DFT results

When the Os<sub>Si</sub> defect in α-quartz silica (P3<sub>2</sub>21) (charge -1, spin 3/2, about C2 symmetry, nucleus: Si with 4 O at 1.60 to 1.62 Å, 3.03 Å from the atom with the most spin, mean of 2 alike) is calculated with PBEsol on HSE06 geometries, the net spin on the atom (in its Voronoi cell) is 0.011 electrons.
We ran PBEsol on HSE06 geometries on Ti on Hf's site next to interstitial H in HfO2 (Pca21) (charge +2, spin 1/2, about C1 symmetry, nucleus: Hf with 7 O at 2.11 to 2.22 Å, 2.16 Å from the atom with the most spin) (remark: the electron may be partly the host's own) and found that its net spin on the atom (in its Voronoi cell) is -0.005 electrons.
When N<sub>O</sub>-Zn<sub>Sn</sub> in rutile tin dioxide (P4<sub>2</sub>/mnm) (charge 0, spin 1/2, about C1 symmetry, nucleus: Sn with 6 O at 2.00 to 2.09 Å, 4.67 Å from the atom with the most spin) is calculated with DD-PBE0 on HSE06 geometries, the net spin on the atom (in its Voronoi cell) is 0.000 electrons.
When Y<sub>La</sub>-V<sub>O</sub> in hexagonal lanthanum oxide (P-3m1) (charge +1, spin 1/2, on the O site with 6 La at a mean 2.73 Å, about Cs symmetry, nucleus: La with 6 O at 2.31 to 2.76 Å, 3.89 Å from the atom with the most spin, mean of 2 alike) is calculated with r²SCAN on HSE06 geometries, the net spin on the atom (in its Voronoi cell) is 0.118 electrons.
We ran DD-PBE0 on HSE06 geometries on Ge<sub>Al</sub>-Y<sub>Al</sub> in aluminum nitride (charge 0, spin 1/2, about C1 symmetry, nucleus: Y with 5 N at 2.16 to 2.93 Å, part of the defect, 2.92 Å from the atom with the most spin) (remark: this charge is never the stable one) and found that its net spin on the atom (in its Voronoi cell) is 0.119 electrons.
When Sc<sub>Hf</sub>-V<sub>O</sub> in HZO (Pc) (polar orthorhombic phase, Hf and Zr in alternate (001) planes, charge +2, spin 1/2, on the O site with 2 Hf and 1 Zr at a mean 2.11 Å, about C1 symmetry, nucleus: Hf with 7 O at 2.06 to 2.26 Å, 3.16 Å from the atom with the most spin) is calculated with r²SCAN on HSE06 geometries, the net spin on the atom (in its Voronoi cell) is -0.004 electrons.
When Ge<sub>Si</sub>-Te<sub>Si</sub> in silicon (charge +1, spin 1/2, about C3v symmetry, nucleus: Ge with 3 Si at 2.37 to 2.38 Å and 1 Te at 2.73 Å, part of the defect and with the most spin) is calculated with PBEsol on HSE06 geometries (remark: probably depends on the cell's size; sensitive to the k-mesh), the net spin on the atom (in its Voronoi cell) is 0.071 electrons.
When the Au<sub>Si</sub> defect in zinc-blende SiGe (an ordered alloy, charge +1, spin 1, about C1 symmetry, nucleus: Ge with 3 Si at 2.38 to 2.41 Å and 1 Au at 2.49 Å, 2.49 Å from the atom with the most spin) is calculated with PBEsol on HSE06 geometries (remark: the ground state is unsure), the net spin on the atom (in its Voronoi cell) is 0.169 electrons.
We ran HSE06 hybrid DFT on Si<sub>Hf</sub>-V<sub>Hf</sub> in hafnon (hafnium silicate) (charge 0, spin 1, about C1 symmetry, nucleus: Si with 4 O at 1.61 to 1.70 Å, 1.7 Å from the atom with the most spin) and found that its net spin on the atom (in its Voronoi cell) is -0.005 electrons, its net s spin on the atom (in its PAW sphere) is -0.004 electrons, its net p spin on the atom (in its PAW sphere) is -0.009 electrons and its net d spin on the atom (in its PAW sphere) is 0.002 electrons.
We ran HSE06 hybrid DFT on Bi<sub>Ge</sub>-V<sub>Ge</sub> in germanium (at the measured lattice, charge 0, spin 1/2, about Cs symmetry, nucleus: Ge with 3 Ge at 2.44 to 2.45 Å and 1 Bi at 2.76 Å, 4.58 Å from the atom with the most spin, mean of 2 alike) (remark: probably depends on the cell's size; sensitive to the k-mesh) and found that its net spin on the atom (in its Voronoi cell) is 0.038 electrons, its net s spin on the atom (in its PAW sphere) is 0.003 electrons and its net p spin on the atom (in its PAW sphere) is 0.021 electrons.
When Cl<sub>O</sub>-Y<sub>Al</sub> in α-alumina (charge +2, spin 1/2, about C1 symmetry, nucleus: Cl with 3 Al at 2.15 to 2.25 Å and 1 Y at 2.55 Å, part of the defect, 6.12 Å from the atom with the most spin) is calculated with HSE06 hybrid DFT, the net spin on the atom (in its Voronoi cell) is 0.002 electrons and the net p spin on the atom (in its PAW sphere) is 0.002 electrons.
We ran HSE06 hybrid DFT on the Ag<sub>Si</sub> defect in β-silicon nitride (charge +1, spin 2, about Cs symmetry, nucleus: Si with 4 N at 1.69 to 1.74 Å, 3.6 Å from the atom with the most spin, mean of 2 alike) (remark: the ground state is unsure) and found that its net spin on the atom (in its Voronoi cell) is 0.007 electrons, its net s spin on the atom (in its PAW sphere) is -0.003 electrons, its net p spin on the atom (in its PAW sphere) is -0.004 electrons and its net d spin on the atom (in its PAW sphere) is 0.008 electrons.
We ran r²SCAN on HSE06 geometries on B<sub>C</sub>-Mg<sub>Si</sub> in 4H-silicon carbide (4H polytype, charge -2, spin 1/2, on the quasi-cubic site of C and the quasi-cubic site of Si, about C3v symmetry, nucleus: Si with 4 C at 1.89 to 1.91 Å, 2.89 Å from the atom with the most spin) and found that its net spin on the atom (in its Voronoi cell) is 0.004 electrons.
We ran PBEsol on HSE06 geometries on V<sub>Ga</sub>-H<sub>i</sub> in gallium phosphide (charge 0, spin 1, about C3v symmetry, nucleus: P with 4 Ga at 2.36 to 2.38 Å, 3.91 Å from the atom with the most spin, mean of 6 alike) and found that its net spin on the atom (in its Voronoi cell) is 0.044 electrons.
We ran PBEsol on HSE06 geometries on vanadium substituting for Si in sinoite (disilicon dinitride oxide) (charge -1, spin 1, about C1 symmetry, nucleus: Si with 1 O at 1.63 Å and 3 N at 1.68 to 1.74 Å, 3.06 Å from the atom with the most spin) and found that its net spin on the atom (in its Voronoi cell) is 0.009 electrons.
We ran HSE06 hybrid DFT on the Fe<sub>Y</sub> defect in cubic yttrium oxide (charge +1, spin 2, on the Y site with 6 O at a mean 2.28 Å, about Ci symmetry, nucleus: Y with 6 O at 2.23 to 2.43 Å, 3.47 Å from the atom with the most spin, mean of 2 alike) and found that its net spin on the atom (in its Voronoi cell) is 0.002 electrons, its net s spin on the atom (in its PAW sphere) is 0.001 electrons, its net p spin on the atom (in its PAW sphere) is 0.002 electrons and its net d spin on the atom (in its PAW sphere) is 0.001 electrons.
We ran r²SCAN on HSE06 geometries on the Rh<sub>C</sub> defect in carbon (Fd-3m) (charge 0, spin 1/2, about C3v symmetry, nucleus: C with 4 C at 1.52 to 1.54 Å, 3.65 Å from the atom with the most spin, mean of 3 alike) and found that its net spin on the atom (in its Voronoi cell) is 0.008 electrons.
When the Pt<sub>Ga</sub> defect in gallium arsenide (charge +1, spin 1, about Cs symmetry, nucleus: Ga with 4 As at 2.44 to 2.47 Å, 4.04 Å from the atom with the most spin, mean of 3 alike) is calculated with PBEsol on HSE06 geometries (remark: the ground state is unsure; sensitive to the k-mesh), the net spin on the atom (in its Voronoi cell) is 0.028 electrons.
We ran r²SCAN on HSE06 geometries on F<sub>O</sub>-Y<sub>Zr</sub> in m-zirconia (charge -1, spin 1/2, on the O site with 3 Zr at a mean 2.09 Å, about C1 symmetry, nucleus: F with 2 Zr at 2.18 to 2.24 Å, 1 Y at 2.24 Å and 1 O at 2.51 Å, part of the defect, 2.18 Å from the atom with the most spin) and found that its net spin on the atom (in its Voronoi cell) is 0.010 electrons.
When Ag on In's site in bixbyite In2O3 (Ia-3) (charge +1, spin 1/2, on the In site with 6 O at a mean 2.18 Å, about Ci symmetry, nucleus: Ag with 6 O at 2.04 to 2.24 Å, part of the defect and with the most spin) is calculated with HSE06 hybrid DFT, the net spin on the atom (in its Voronoi cell) is 0.293 electrons, the net s spin on the atom (in its PAW sphere) is -0.004 electrons, the net p spin on the atom (in its PAW sphere) is -0.006 electrons and the net d spin on the atom (in its PAW sphere) is 0.314 electrons.
When Fe<sub>Ga</sub>-Sc<sub>Ga</sub> in gallium nitride (charge 0, spin 5/2, about C1 symmetry, nucleus: Fe with 4 N at 1.94 to 1.97 Å, part of the defect and with the most spin) is calculated with r²SCAN on HSE06 geometries, the net spin on the atom (in its Voronoi cell) is 3.972 electrons.
We ran HSE06 hybrid DFT on the Ir<sub>Ge</sub> defect in tetragonal germanium dioxide (charge +1, spin 1, about D2h symmetry, nucleus: Ir with 6 O at 1.92 to 1.93 Å, part of the defect and with the most spin) and found that its net spin on the atom (in its Voronoi cell) is 1.163 electrons, its net s spin on the atom (in its PAW sphere) is 0.063 electrons, its net p spin on the atom (in its PAW sphere) is 0.007 electrons, its net d spin on the atom (in its PAW sphere) is 1.185 electrons and its net f spin on the atom (in its PAW sphere) is -0.001 electrons.
When the Mn<sub>Ti</sub> defect in rutile (titanium dioxide) (charge -1, spin 2, about D2h symmetry, nucleus: Ti with 6 O at 1.89 to 2.00 Å, 2.9 Å from the atom with the most spin, mean of 2 alike) is calculated with r²SCAN on HSE06 geometries, the net spin on the atom (in its Voronoi cell) is 0.029 electrons.